First-principles data

- Pr3Ta3N8 (P21/c): DFT (r2SCAN) (remark: 4f levels left out) calculated electronic band gap 0.0 eV